second transition state in the aqueous cleavage of the Si-O bond of SiF3-OSi(NH2)3 (a cluster model of silicon oxynitride) by F⁻, 3 further explicit waters, etchant at 1 mol/L, associative path; at this point: Si-O forms / B3LYP-D4/C-PCM / silicon–oxygen separation along the bond to the leaving group 1.670 Å / absolute value of the imaginary frequency 104 cm-1 / Si···O distance for the bond being formed 2.783 Å / bond angle between the attacking and departing groups 79 °
the third intermediate in the aqueous cleavage of the Si-O bond of Si(OH)2F-OSi(OH)3 (a cluster model of SiO2) by water (helped by NH4⁺), 3 further explicit waters, etchant at 1 mol/L, associative path; at this point: adduct / B3LYP-D4/C-PCM / silicon–oxygen separation along the bond to the leaving group 1.919 Å
gaseous Si(OSiH3), name: (siloxo)silicon / ωB97X-D3(BJ) / central atom–ligand distance d(Si–O) 1.642 Å
fifth transition state in the aqueous cleavage of the Si-O bond of Si(OH)3-OAl(OH)2(H2O) (a cluster model of a silicate of Al) by HF, 3 further explicit waters, etchant at 1 mol/L, associative path; at this point: Si-O breaks / B3LYP-D4/C-PCM / silicon–oxygen separation along the bond to the leaving group 2.279 Å / absolute value of the imaginary frequency 142 cm-1
third transition state in the aqueous cleavage of the Si-O bond of SiF3-OSi(OH)3 (a cluster model of SiO2) by water (helped by NH3), 3 further explicit waters, etchant at 1 mol/L, associative path; at this point: Si-O forms / B3LYP-D4/C-PCM / silicon–oxygen separation along the bond to the leaving group 1.687 Å / absolute value of the imaginary frequency 67 cm-1 / Si···O distance for the bond being formed 2.929 Å / bond angle between the attacking and departing groups 78 °
the intermediate in the aqueous cleavage of the Si-O bond of Si(OSiH3)2F-OSiH3 (a cluster model of SiO2) by OH⁻, 3 further explicit waters, etchant at 1 mol/L, associative path; at this point: adduct / B3LYP-D4/C-PCM / silicon–oxygen separation along the bond to the leaving group 1.760 Å
the second transition state in the aqueous cleavage of the Si-O bond of Si(CH2SiH3)(OH)2-OSiH3 (a cluster model of a low-k film or a silane's monolayer) by H3PO4, 3 further explicit waters, etchant at 1 mol/L, associative path; at this point: H transfer / B3LYP-D4/C-PCM / silicon–oxygen separation along the bond to the leaving group 1.737 Å / absolute value of the imaginary frequency 459 cm-1
the second transition state in the aqueous cleavage of the Si-O bond of Si(OH)3-OSi(OH)3 (a cluster model of SiO2) by OH⁻, 6 further explicit waters, etchant at 1 mol/L, associative path; at this point: 2 H transfers / B3LYP-D4/C-PCM / silicon–oxygen separation along the bond to the leaving group 1.656 Å / absolute value of the imaginary frequency 1034 cm-1
gaseous SiOF⁻, singlet, anion of: fluorooxosilicon / ωB97X-D3(BJ) / Si–O separation 1.550 Å / Si–F separation 1.689 Å / F–Si–O angle 110 °
intermediate in the aqueous cleavage of the Si-O bond of SiH2(OSiH3)-OSiH3 (a cluster model of hydrogen silsesquioxane) by OH⁻, 3 further explicit waters, etchant at 1 mol/L, associative path; at this point: adduct / B3LYP-D4/C-PCM / silicon–oxygen separation along the bond to the leaving group 1.808 Å
SiH2(OSiH3)-OSiH3 dissolved in water, before the bond indicated by the dash is attacked / B3LYP-D4/C-PCM / silicon–oxygen separation along the bond to the leaving group 1.635 Å
fourth intermediate in the aqueous cleavage of the Si-O bond of Si(OSiH3)2(NH2)-OSiH3 (a cluster model of silicon oxynitride) by H3PO4, 3 further explicit waters, etchant at 1 mol/L, associative path; at this point: adduct / B3LYP-D4/C-PCM / silicon–oxygen separation along the bond to the leaving group 1.923 Å
third transition state in the aqueous cleavage of the Si-O bond of SiF3-OSiH3 (a cluster model of SiO2) by F⁻ with NH4⁺, 3 further explicit waters, etchant at 1 mol/L, its parts already together, associative path; at this point: 3 H transfers / B3LYP-D4/C-PCM / silicon–oxygen separation along the bond to the leaving group 1.793 Å / absolute value of the imaginary frequency 622 cm-1
the first transition state in the aqueous cleavage of the Si-O bond of SiF3-OGe(OH)3 (a cluster model of SiGe's oxide) by HF, 3 further explicit waters, etchant at 1 mol/L, associative path; at this point: Si-F forms / B3LYP-D4/C-PCM / silicon–oxygen separation along the bond to the leaving group 1.583 Å / absolute value of the imaginary frequency 66 cm-1 / Si···F distance for the bond being formed 2.580 Å / bond angle between the attacking and departing groups 82 °
the second transition state in the aqueous cleavage of the Si-O bond of SiF3-OGe(OH)3 (a cluster model of SiGe's oxide) by OH⁻, 3 further explicit waters, etchant at 1 mol/L, associative path; at this point: Si-O forms / B3LYP-D4/C-PCM / silicon–oxygen separation along the bond to the leaving group 1.724 Å / absolute value of the imaginary frequency 98 cm-1 / Si···O distance for the bond being formed 2.813 Å / bond angle between the attacking and departing groups 84 °
first transition state for Si–O bond cleavage in Si(OH)2F-OSiH3 (SiO2 cluster model) by NH3 in water, 3 further explicit waters, etchant at 1 mol/L, associative path; at this point: Si-N forms / B3LYP-D4/C-PCM / silicon–oxygen separation along the bond to the leaving group 1.623 Å / absolute value of the imaginary frequency 68 cm-1 / Si···N distance for the bond being formed 2.694 Å / bond angle between the attacking and departing groups 80 °
second intermediate in the aqueous cleavage of the Si-O bond of SiF3-OSiF3 (a cluster model of SiO2) by HF with H3O⁺, 3 further explicit waters, etchant at 1 mol/L, its parts already together, associative path; at this point: adduct / B3LYP-D4/C-PCM / silicon–oxygen separation along the bond to the leaving group 1.734 Å
first intermediate in the aqueous cleavage of the Si-O bond of Si(OSiH3)2(OH)-OSiH3 (a cluster model of SiO2) by NH2OH (by its O), 3 further explicit waters, etchant at 1 mol/L, associative path; at this point: adduct / B3LYP-D4/C-PCM / silicon–oxygen separation along the bond to the leaving group 1.673 Å
the first intermediate in the aqueous cleavage of the Si-O bond of Si(OPO(OH)2)(OSiH3)2-OSiH3 (a cluster model of SiO2) by HF with H3O⁺, 3 further explicit waters, etchant at 1 mol/L, its parts already together, associative path; at this point: adduct / B3LYP-D4/C-PCM / silicon–oxygen separation along the bond to the leaving group 1.753 Å / new Si–F bond length 1.758 Å / new bond–leaving group bond angle 177 °
first intermediate in the aqueous cleavage of the Si-O bond of Si(OH)2F-OH by H3PO4, 3 further explicit waters, etchant at 1 mol/L, associative path; at this point: adduct / B3LYP-D4/C-PCM / silicon–oxygen separation along the bond to the leaving group 1.683 Å
the third intermediate in the aqueous cleavage of the Si-O bond of SiF2-O in the ring SiF2O(SiH2O)3 (a cluster model of SiO2) by acid hydrolysis with H3O⁺, 3 further explicit waters, etchant at 1 mol/L, associative path; at this point: adduct / B3LYP-D4/C-PCM / silicon–oxygen separation along the bond to the leaving group 1.921 Å
second transition state in the aqueous cleavage of the Si-O bond of Si(OH)3-OGa(OH)2(H2O) (a cluster model of a silicate of Ga) by OH⁻, 3 further explicit waters, etchant at 1 mol/L, associative path; at this point: Si-O breaks / B3LYP-D4/C-PCM / silicon–oxygen separation along the bond to the leaving group 2.251 Å / absolute value of the imaginary frequency 149 cm-1
the intermediate in the aqueous cleavage of the Si-O bond of Si(OH)-O at a corner of the prism Si6O9, on the edge between its two triangles, whose other corners bear H (a cluster model of SiO2) by HF with H3O⁺, 3 further explicit waters, etchant at 1 mol/L, its parts already together, associative path; at this point: adduct / B3LYP-D4/C-PCM / silicon–oxygen separation along the bond to the leaving group 1.668 Å / new Si–F bond length 1.773 Å / new bond–leaving group bond angle 89 °
second transition state in the aqueous cleavage of the Si-O bond of Si(OH)2-O in the ring Si(OH)2O(Si(OH)2O)3 (a cluster model of SiO2) by water (helped by H3PO4), 3 further explicit waters, etchant at 1 mol/L, associative path; at this point: Si-O breaks and 3 H transfers / B3LYP-D4/C-PCM / silicon–oxygen separation along the bond to the leaving group 1.935 Å / absolute value of the imaginary frequency 527 cm-1